When AgCrPd₂ (No. 123) is calculated with r²SCAN, the ε′(633 nm) is -7.3 and the ε″(633 nm) is 15.

We ran r²SCAN on In₃Ir₂Sr (No. 63) and found that its ε′(633 nm) is -2.5 and its ε″(633 nm) is 11.

We ran r²SCAN on RhRuSi₂Y (No. 119) and found that its ε′(633 nm) is 2.8 and its ε″(633 nm) is 18.

When A15 IrTi₃ (No. 223) is calculated with r²SCAN, the ε′(633 nm) is -6.6 and the ε″(633 nm) is 33.

When CuGa₄La₅ (No. 123) is calculated with r²SCAN, the ε′(633 nm) is -5.1 and the ε″(633 nm) is 24.

We ran r²SCAN on NbNi₃Pd₂ (No. 65) and found that its ε′(633 nm) is -0.96 and its ε″(633 nm) is 36.

When Au₁₀LaPd₂ (No. 69) is calculated with r²SCAN, the ε′(633 nm) is -5.1 and the ε″(633 nm) is 18.

We ran r²SCAN on Ti3Au2Ga (P4/mmm) and found that its ε′(633 nm) is 0.89 and its ε″(633 nm) is 16.

We ran r²SCAN on Rh₆WZn₅ (No. 65) and found that its ε′(633 nm) is 8.5 and its ε″(633 nm) is 26.

We ran r²SCAN on Ba₇Cl₂O₁₅Ru₄ (No. 166) and found that its ε′(633 nm) is 4.0 and its ε″(633 nm) is 0.43.

We ran r²SCAN on PdSZr₃ (No. 63) and found that its ε′(633 nm) is -5.0 and its ε″(633 nm) is 21.

We ran r²SCAN on Ag₂GaMg₂ (No. 36) and found that its ε′(633 nm) is -18 and its ε″(633 nm) is 18.

When AgInMg (No. 189) is calculated with r²SCAN, the ε′(633 nm) is -19 and the ε″(633 nm) is 28.

When GaIn₅La₆ (No. 65) is calculated with r²SCAN, the ε′(633 nm) is -2.1 and the ε″(633 nm) is 22.

When AgPd₆Zn₂ (No. 69) is calculated with r²SCAN, the ε′(633 nm) is -7.2 and the ε″(633 nm) is 17.

When Ca₃Pd₄Si₂ (No. 12) is calculated with r²SCAN, the ε′(633 nm) is -6.8 and the ε″(633 nm) is 9.2.